Ru2Ni (P-3m1), Co substituting for Ru, 25% Co
functional: PBEsol
density of electronic states g(E) within roughly 0.4 eV on either side of the Fermi level: 1.351 states/eV per atom
degree of spin polarisation around EF: -10.85 %
total spin moment per cell: 1.935 Bohr magnetons
maximum local spin moment: 1.474 Bohr magnetons